Computed values

DFT (r2SCAN) predicts that RuAl (CsCl-type) Σ9[1-10](221) STGB with Si on Ru sites (areal solute density 1.25 atoms/nm²) (remark: not checked against measurements) has a segregation energy from the same sort of site in bulk RuAl (negative if bound) (most stable site) of -1.47 eV.